First-principles data

formula & symmetry & system & method & remark & result & measured \\
\hline
AuGaS$_{2}$ & Cc & - & r2SCAN & - & bulk modulus 32 GPa & - \\
Nb$_{4}$Mo & I4/m & biaxially strained by -1% in the (001) plane & PBEsol & without LO-TO splitting & top optical phonon 229 cm⁻¹ & - \\
Ca$_{3}$Ag$_{2}$ & Immm & - & AM05 & - & energy of formation -0.20 eV per atom & - \\
Ba$_{2}$FeO$_{2}$F$_{2}$ & I4/mmm & - & PET-OMat-S (machine-learned potential) & - & lowest optical phonon at the zone centre (negative if imaginary) 85.50 cm⁻¹ & - \\
K$_{2}$LiAgThO$_{4}$ & Cm & - & PBEsol & - & energy of formation -2.03 eV per atom & - \\
IrN2 & P21/c & +1.2% uniaxial strain along [010] & r2SCAN & - & volume 9.2 Å³ per atom & - \\
ordered HgS$_{0.5}$Se$_{0.5}$ & P-4m2 & - & Stillinger-Weber (force field) & - & volume 26.6 Å³ per atom & - \\
costibite cobalt antimony sulfide & Pmn2$_{1}$ & - & HSE06 & doubtful & calculated band gap 0.66 eV & CoSbS (Pbca): band gap 0.69 eV (thermal gap from high-temperature resistivity, Arrhenius fit of resistivity) \\
beta-cristobalite aluminium phosphate & - & - & PET-OMAD-S (machine-learned potential) & without LO-TO splitting & top optical phonon 1156 cm⁻¹ & - \\
Cu$_{8}$Se$_{3}$O & F-43m & - & HSE06 & - & highest zone-centre vibration of the computed cell 455.1 cm⁻¹ & - \\
K$_{6}$B$_{2}$Sb$_{2}$AsP & P1 & - & TASK & - & mean electron mass 1.00 electron masses & - \\
MgTaPt$_{6}$ & Cmmm & - & HSE06 & - & calculated band gap 0.00 eV & - \\
CaMg$_{2}$Au$_{2}$ & I4/mmm & - & r2SCAN & - & density of states within about 0.2 eV of the Fermi level 0.420 states/eV per atom & - \\
PtCuAl$_{2}$ & Fm-3m & - & BLYP & - & volume 14.8 Å³ per atom & - \\
Pd9AlIn2 & Immm & +0.8% biaxial strain in the (001) plane & PBEsol & without LO-TO splitting & top optical phonon 248 cm⁻¹ & - \\
GaAlB$_{2}$As$_{4}$ & Amm2 & - & Hartree-Fock+SOC & - & volume 18.7 Å³ per atom & - \\